First-principles data

Task: estimate the GGA-PBEsol result for Sb at the Se position (site 3 of 4) in Cd5HgSe6 (R3) (1 of 12 replaced).
Answer: substitution energy 2.2 eV

Task: estimate the AM05 result for Pb on a lattice site in hcp Al (P63/mmc) (1 of 48 replaced) (remark: doubtful).
Answer: substitution energy 1.5 eV

Task: estimate the r2SCAN+rVV10 result for In substituting for Al in Al2O3 (Pbcn) (1 in 16) (remark: doubtful: it includes the strain energy of another functional's geometry).
Answer: substitution energy 4.4 eV

Task: estimate the r2SCAN+rVV10 result for Cu substituting for Pt (site 2 of 2) in D022 VPt3 (I4/mmm) (1 in 24) (remark: doubtful: it includes the strain energy of another functional's geometry).
Answer: substitution energy 0.4 eV

Task: estimate the r2SCAN+SOC result for Si substituting for W in WAl12 (Im-3) (1 in 4).
Answer: substitution energy 2.5 eV

Task: estimate the HSE result for Fe substituting for Cr in VCr4Al (F-43m) (1 in 16).
Answer: substitution energy 0.3 eV

Task: estimate the r2SCAN+SOC result for Sb at the Te position in ordered InTe0.25S0.75 (Pm) (1 of 4 replaced) (remark: doubtful: it includes the strain energy of another functional's geometry).
Answer: substitution energy 1.5 eV

Task: estimate the r2SCAN+rVV10 result for Nb at the vanadium position in Y2VO5 (C2/c) (1 of 4 replaced).
Answer: substitution energy 0.3 eV

Q: What does GGA-PBEsol give for C at the O position (next to 4 La) in La2Zr2O7 (Fd-3m) (1 of 28 replaced)?
A: The substitution energy is 10.0 eV.

Q: What does HSE give for Ta at the Ti position in B11 TiAg (1 of 16 replaced)?
A: The substitution energy is 0.5 eV.

Q: What does GGA-PBEsol give for Ge at the N position (site 3 of 5) in Y2Sc3In3N8 (C2/m) (1 of 16 replaced)?
A: The substitution energy is 5.4 eV.

Task: estimate the HSE result for S substituting for P (site 2 of 3) in In6N2P3Sb (Pm) (1 in 6) (remark: doubtful: it includes the strain energy of another functional's geometry).
Answer: substitution energy -0.7 eV

Task: estimate the MACE-MPA-0 (machine-learned potential) result for Sb substituting for Bi (site 2 of 2) in LiIrBi2O6 (R3) (1 in 6).
Answer: substitution energy -0.2 eV

Task: estimate the rev-vdW-DF2 result for Co substituting for Ge in GeSb2Te4 (R3m) (1 in 4).
Answer: substitution energy 1.2 eV

Q: What does PET-OMAD-S (machine-learned potential) give for Cd at the In position in InAu5Sb2 (P21/m) (1 of 4 replaced)?
A: The substitution energy is 0.2 eV.

Task: estimate the r2SCAN+SOC result for Nb at the vanadium position in ZrV2B2 (I4/mmm) (1 of 10 replaced).
Answer: substitution energy 0.7 eV